We ran RPBE//rev-vdW-DF2 on the elementary step CH₃NC(CH₃)O* + O* → CH₃C(O)NCH₂* + OH* on Ir(111) (remark: not checked against measurements) and found that its surface reaction energy ΔE, each adsorbate in its own cell is 0.40 eV. We ran optB88-vdW//rev-vdW-DF2 on Ti(NH₃)Cl₂(a) → Ti(NH₂)Cl₂(a) + H(a) on TiN(100)-N/Ti (remark: this method puts whole depositions too far uphill) and found that its surface reaction energy ΔE, each adsorbate in its own cell is -0.40 eV. We ran ωB97M-V//r2SCAN+rVV10 on the reaction SiHCl(g) → SiHCl* (addition to dangling bonds; one Si atom bonds to the bare site) at a bare C atom on otherwise H-covered 4H-SiC(000-1) (a neighbouring C bears H, 0.98 nm² cell) (remark: not checked against measurements) and found that its energy of reaction, from isolated reactants to product is -3.00 eV. When the surface dissociation step B2(ad) → 2 B(ad) on ruthenium(0001) is calculated with optB88-vdW//rev-vdW-DF2 (remark: not checked against measurements), the surface reaction energy ΔE, each adsorbate in its own cell is 0.06 eV. When the reaction Si-N + HF → Si-F + H-N of one molecule with one Si-N bond in amorphous SiOCN with 11 at.% H (Si₄₀O₄₀N₁₈C₁₀H₁₄ model) (cleavage of one typical 1.72 Å bond between the attacked Si (bonded to 2 O, 2 N) and N (bonded to 3 Si, at 118° and 118° to the cleaved bond)) is calculated with PBE0-D3(BJ) on r2SCAN+rVV10 geometries (remark: the same calculation in r2SCAN+rVV10 missed its lab check on reaction energies; the glass is a bond-switching model; the attacked bond doesn't fully break), the ΔrE relative to the infinitely separated molecule and glass, negative if exoergic is 0.90 eV. We ran rev-vdW-DF2//r2SCAN+rVV10 on the reaction [C8H17O3P]H* + RuO4 → [C8H17O3P]ORuO2(OH)* at a full inhibitor layer of octylphosphonic acid (bound by OctPO3H2 + OH* → PC8H18O3* + H2O; 4.1 per nm²), less one molecule per cell, on a-SiO₂ (4.1 OH/nm²) (1.45 nm² periodic slab model) (remark: not checked against measurements; one patch of a glass that a learned potential made; the reference layer relaxed to a lower form; the slab has a lower form) and found that its energy of the adsorbed products relative to the separated reactants is -0.81 eV. When the reaction N-H* + HfCp(NMe2)3 → N-Hf(NMe2)3* + CpH (HfCp(NMe2)3 = (cyclopentadienyl)tris(dimethylamido)hafnium) on AlN(0001) with 3/4 ML NH₂ and 1/4 ML NH₃ on the top-layer Al atoms (1.00 nm² periodic slab model) is calculated with rev-vdW-DF2//r2SCAN+rVV10 (remark: not checked against measurements; other bonds change too; the polar slab has an unscreened field), the reaction energy from the separated reactants to the separated products is 0.70 eV. We ran RPBE//r2SCAN+rVV10 on the etch step (*Si)2(*SiCl)Si• + COF2(g) → (*Si)2(*SiCl)SiF + COF(g) (the dangling bond taking F from COF2) on Cl-Si(100) surface (2×1, 1 Cl on each dimer atom) (lateral cell size: 1.18 nm²) (remark: not checked against measurements) and found that its reaction energy from separated reactants to separated products is -0.40 eV, its ΔE_rxn from isolated reactants to adsorbed products (before desorption) is -0.37 eV and its desorption energy E_des of the volatile product is -0.04 eV. When the reaction Al-O + H2O → Al-OH + H-O of one molecule with one Al-O bond in glassy HfAl₂O₅ (for cleavage of one 1.73 Å bond chosen for its low transition- and final-state energies, with attack on Al bound to 4 O and the leaving O bridging 3 Al at 116° and 125° to the cleaved bond) is calculated with rev-vdW-DF2 on r2SCAN+rVV10 geometries (remark: the same calculation in r2SCAN+rVV10 missed its lab check on reaction energies; a learned potential made the glass; other bonds change too; the search is unsure in glasses with a metal; the molecule falls apart with next to no barrier; the attacked bond doesn't fully break), the ΔrE relative to the infinitely separated molecule and glass, negative if exoergic is -0.58 eV. When the reaction O-H* + MoO2Br2 → O-MoO2Br* + HBr on a-Ta₂O₅ (4.7 OH/nm²) (1.27 nm² periodic slab model) is calculated with rev-vdW-DF2//r2SCAN+rVV10 (remark: not checked against measurements; one patch of a glass that a learned potential made; the product isn't quite the equation's; the slab has a lower form), the energy of the adsorbed products relative to the separated reactants is -0.92 eV and the reaction energy from the separated reactants to the separated products is -0.83 eV. When splitting of chemisorbed CHNH₂ into adsorbed CHNH and a hydrogen adatom on Al-terminated θ-CuAl₂(001) is calculated with RPBE//rev-vdW-DF2 (remark: not checked against measurements), the surface reaction energy ΔE, each adsorbate in its own cell is 0.42 eV. When the reaction Al(CH3CH(CH2)CH3)* → Al* + CH3CH(CH2)CH3* on Al-terminated γ-TiAl(110) is calculated with rev-vdW-DF2 (remark: this method puts whole depositions too far uphill), the surface reaction energy ΔE, each adsorbate in its own cell is 1.09 eV. When the decomposition of adsorbed SiI₃OC(CH₃)(CHC(CH₃)(O)) to adsorbed acetylacetonate and adsorbed SiI₃ on the silicon-terminated (111) surface of CoSi₂ (acac: acetylacetonate) is calculated with rev-vdW-DF2 (remark: not checked against measurements; a lower, chelated state may have been missed), the surface reaction energy ΔE, each adsorbate in its own cell is -0.68 eV. We ran RPBE//r2SCAN+rVV10 on the reaction CH3* + H* → CH4(g) (recombinative desorption) at two neighbouring top atoms (Ge-CH3 and Ge-H) on otherwise hydrogen-covered silicon (111) surface (1.15 nm² simulation cell) (remark: not checked against measurements; a state with two lone dangling bonds may have a lower, spin-polarized form) and found that its ΔE_rxn (separated products) is 0.97 eV, its reaction energy ΔE before by-product desorption, products adsorbed is 0.93 eV and its desorption energy E_des (gaseous product) is 0.04 eV. When the reaction Al(CH3)3* + WF6* → Al(CH3)3F* + WF5* on W(110) is calculated with optB88-vdW//rev-vdW-DF2 (remark: this method puts whole depositions too far uphill; an adsorbed state has a lower form, perhaps behind a barrier; a pose with a barely broken bond is lower), the surface reaction energy ΔE, each adsorbate in its own cell is -1.77 eV. When the reaction CH3CH2CH3* → CH3CH2CH2* + H* on Mo(110) is calculated with RPBE//rev-vdW-DF2 (remark: not checked against measurements), the surface reaction energy ΔE, each adsorbate in its own cell is -0.35 eV.